Calculated properties

Crystal & Symmetry & Method & Plasma frequency [eV] & Rms Fermi velocity [×10⁵ m/s] & Resistivity times mean free path [×10⁻¹⁶ Ω m²] & Lowest plasma frequency [eV] & Highest plasma frequency [eV] & Resistivity times mean free path along best axis [×10⁻¹⁶ Ω m²] \\
\hline
monoclinic Y4GePS2 & No. 10 & r2SCAN meta-GGA & 3.91 & 7.95 & 25.7 & 3.86 & 3.93 & 25.2 \\
ScZrCSe & P-6m2 & r2SCAN meta-GGA & 3.21 & 3.63 & 18.1 & 1.19 & 3.84 & 13.0 \\
MnRh2IrS8 & P2/m & r2SCAN meta-GGA & 2.09 & 2.28 & 28.2 & 1.39 & 2.43 & 22.9 \\
monoclinic SnIn3Pt2Sr2 & No. 8 & r2SCAN meta-GGA & 4.07 & 6.46 & 20.4 & 3.62 & 4.64 & 15.9 \\